Computed values

* Y2PtPdBi2 (#160): DFT-PBEsol lowest optical phonon frequency at Γ (imaginary shown as negative) 65.09 cm-1
* In3GaSb4 (Cm): DFT-PBE lowest optical phonon frequency at Γ (imaginary shown as negative) 32.79 cm-1
* TaMoN2 (#164): DFT-PBE lowest optical phonon frequency at Γ (imaginary shown as negative) 162.3 cm-1
* IrAuIn4 (#166): PET-MAD-S 1.6 (machine-learned potential) lowest optical phonon frequency at Γ (imaginary shown as negative) 43.34 cm-1
* CoCuSi2 (#26): SevenNet-0 (machine-learned potential) (remark: doubtful: it relaxed to a cell whose proportions differ from the given one's by over 8%) lowest optical phonon frequency at Γ (imaginary shown as negative) 102.6 cm-1
* IrNiSi2 (Pmc21): MACE-MPA-0 (machine-learned potential) lowest optical phonon frequency at Γ (imaginary shown as negative) 89.17 cm-1
* NaSbSSe (#160): DFT-PBE lowest optical phonon frequency at Γ (imaginary shown as negative) 62.14 cm-1
* PtNiSi (I-4m2): PET-OMat-S (machine-learned potential) lowest optical phonon frequency at Γ (imaginary shown as negative) 196.8 cm-1
* Pb2SnS2Se (#156): MACE-MPA-0 (machine-learned potential) lowest optical phonon frequency at Γ (imaginary shown as negative) 25.96 cm-1
* In2SeS (#31): DFT-PBE lowest optical phonon frequency at Γ (imaginary shown as negative) 35.26 cm-1
* Ti4CN3 (#12): PET-OMat-S (machine-learned potential) lowest optical phonon frequency at Γ (imaginary shown as negative) 193.9 cm-1
* Hg2ZnTe3 (Imm2): DFT-PBE lowest optical phonon frequency at Γ (imaginary shown as negative) 24.10 cm-1
* Mg2CdZnO4 (P3m1): DFT-r2SCAN lowest optical phonon frequency at Γ (imaginary shown as negative) 55.86 cm-1
* Ti2PtNiSi2 (#26): DFT-PBE lowest optical phonon frequency at Γ (imaginary shown as negative) 94.77 cm-1
* SnGeSeTe (#160): DFT-PBEsol lowest optical phonon frequency at Γ (imaginary shown as negative) 69.46 cm-1
* Na2LiSn (#194): DFT-PBE lowest optical phonon frequency at Γ (imaginary shown as negative) 48.21 cm-1
* HgZnSeTe (#156): PET-OMAD-S (machine-learned potential) lowest optical phonon frequency at Γ (imaginary shown as negative) 23.78 cm-1
* NiAg2Cu3 (#12): PET-OMat-S (machine-learned potential) lowest optical phonon frequency at Γ (imaginary shown as negative) 88.27 cm-1
* HfTiN2Cl2 (#25): PBE+D3(BJ) lowest optical phonon frequency at Γ (imaginary shown as negative) 86.48 cm-1
* NbSi3C4 (#160): PET-MAD-S 1.6 (machine-learned potential) lowest optical phonon frequency at Γ (imaginary shown as negative) 115.4 cm-1
* Ge3C (#156): PET-OMat-S (machine-learned potential) lowest optical phonon frequency at Γ (imaginary shown as negative) 76.19 cm-1
* Pt3Pd2 (C2/m): MACE-MPA-0 (machine-learned potential) lowest optical phonon frequency at Γ (imaginary shown as negative) 92.07 cm-1
* Al4PAs2Sb (P3m1): DFT-PBE lowest optical phonon frequency at Γ (imaginary shown as negative) 47.51 cm-1
* BaFe2PAs (#107): PET-OMat-S (machine-learned potential) lowest optical phonon frequency at Γ (imaginary shown as negative) 89.07 cm-1